Computed values

r²SCAN predicts that Mg4Pt3Au (R-3m, rhombohedral) has a 5d-projected electron count per Pt site in the occupied bands of 9.4, an occupied Pt 5d band centre relative to EF of -3.21 eV, a 5d-projected electron count per Au site in the occupied bands of 9.8 and an occupied Au 5d band centre relative to EF of -5.24 eV.
r²SCAN predicts that Ba2In15Sn2 (R-3m, rhombohedral) has a 5p-projected electron count per Ba site in the occupied bands of 6.0, an occupied Ba 5p band centre relative to EF of -14.48 eV, a 5s-projected electron count per In site in the occupied bands of 1.3, an occupied In 5s band centre relative to EF of -4.90 eV, a 5p-projected electron count per In site in the occupied bands of 1.9 and an occupied In 5p band centre relative to EF of -3.40 eV.